tetragonal NiPt2CoFe2 (space group #99), (110) surface, 5.6 Å film
functional: GGA-PBEsol
remark: doubtful
degree of spin polarisation around E_F: -61.27 %

orthorhombic Hf2O (space group #58)
functional: r²SCAN
enthalpy of formation: -1.88 eV/atom

hexagonal Nb3Te4 (space group #176), Ag_Nb center, 1 in 12
functional: r²SCAN+rVV10+SOC
remark: doubtful: it includes the strain energy of another functional's geometry
substitution energy: 1.78 eV

tetragonal Pd8Ti (space group #139)
functional: r²SCAN+rVV10
near-Fermi-level density of states (DOS, window half-width ≈ 0.4 eV): 0.873 states/eV per atom

trigonal AlRaO6I (space group #149), neutral I_i center, 27-atom cell
functional: TASK
remark: doubtful: the cell's symmetry or starting geometry may have kept it from a lower structure
total spin moment per cell: 1 μB
maximum local spin moment: 0.562 μB

orthorhombic GaAuCa2 (space group #38), (110) surface, 9.1 Å film
functional: r²SCAN+D3(BJ)-ATM+SOC
near-Fermi-level density of states (DOS, window half-width ≈ 0.2 eV): 0.637 states/eV per atom

orthorhombic Ni3Fr2Te4 (space group #69), (110) surface, 5.7 Å film
functional: HISS
calculated band gap: 0.33 eV

rhombohedral Mo2Ti3 (space group #166), (0001) surface, 9.1 Å film
functional: r²SCAN+SOC
calculated band gap: 0.00 eV

tetragonal CaSr4O5 (space group #87), (001) surface, 10.1 Å film
functional: r²SCAN+D3(BJ)
ionisation energy: 3.76 eV

tetragonal In2Pd9Ta (space group #139)
functional: MACE-MPA-0 (machine-learned potential)
elastic stiffness constant C44: 79.93 GPa
ω_max(Γ) of the simulation cell: 212.2 cm^-1
isotropic Poisson ratio (VRH): 0.319
speed of sound (longitudinal, polycrystalline): 4.594 km/s
speed of sound (shear waves, polycrystal): 2.370 km/s
Debye temperature from elastic constants: 312.1 K

monoclinic Pb2RuNaO6 (space group #14), (001) surface, 8.1 Å film
functional: HSE
calculated band gap: 0.00 eV

orthorhombic Mo2WNb (space group #71), (100) surface, 6.3 Å film
functional: r²SCAN
surface energy γ: 3.61 J m⁻²